Within PBEsol on HSE06 geometries, the model's only Ge atom bonded to three O and one H in the amorphous GeO2 in a stack of nitrided GeO2 on Ge(001) (remark: atoms' shifts narrowly missed their lab check; one small model of the interface; includes this model's interface dipole) is found to have an initial-state Ge 2p binding-energy shift (relative to the mean line inside the Ge) of -0.14 eV.
The model's only Ge atom bonded to two Ge, one H and one O in the Ge in a stack of SiO2/Ge(001) interface was studied in PBEsol on HSE06 geometries (remark: atoms' shifts narrowly missed their lab check; one small model of the interface), where its initial-state Ge 2p binding-energy shift (relative to the mean line inside the Ge) equals -0.04 eV.